Simulation summary

Crystal & Space group & System & Functional & Remark & Result \\
\hline
interstitial In in amorphous SiOCN containing 11% H & - & q = 0, average of the lowest-energy sites of the cells & DD-PBE0 on r2SCAN geometries & not checked against measurements; the glass is a bond-switching model & solution energy (against a free In atom) -0.63 eV \\
Si & Fd$\bar{3}$m & relaxed [111] tensile loading at a fixed hydrostatic pressure of 4 GPa, with the pressurized crystal as the stress and strain reference & DFT-r2SCAN & - & transverse strain (perpendicular to the load and to [1-10], at 1% tensile strain) -0.2 %; transverse strain (perpendicular to the load and to [1-10], at 2.5% tensile strain) -0.5 %; transverse strain (perpendicular to the load and to [1-10], at 5% tensile strain) -0.9 %; transverse strain (perpendicular to the load and to [1-10], at 7.5% tensile strain) -1.3 %; transverse strain (perpendicular to the load and to [1-10], at 10% tensile strain) -1.6 %; transverse strain (perpendicular to the load and to [1-10], at 12.5% tensile strain) -1.8 % \\
H-covered Ge(100) at 3.1 H atoms/nm², starting from the clean p(2×2) buckled-dimer surface & - & periodic surface cell, 1.28 nm² in area & HSE06//r2SCAN+rVV10 & r2SCAN+rVV10 missed its lab check on level shifts & shift of the vacuum level from the unmodified surface (against the potential deep in the slab) -0.03 eV \\
amorphous SiO$_2$ with a surface OH density of 4.1 nm⁻² & - & etch step (*O)2SiF2 + H2S(g) → (*O)SiF2(SH) + *OH (H2S breaking the Si-O back bond; once the site has reacted with 1 HF), at the Si atom initially bonded to two F (1.57, 1.58 Å) and two O (1.60, 1.61 Å), 1.61 Å bond cleaved, 1.45 nm² surface cell & r2SCAN+rVV10 & one patch of a glass that a learned potential made; one site of one small amorphous model; the surface is metastable, as it has a lower form & Si-S distance at the transition state (a bond that the reaction forms) 2.36 Å; O-H distance at the transition state (a bond that the reaction forms) 1.14 Å; S-H distance at the transition state (a bond that the reaction breaks) 1.73 Å; Si-O distance at the transition state (a bond that the reaction breaks) 1.79 Å; lower bound on the transition state's imaginary frequency 601 cm-1 \\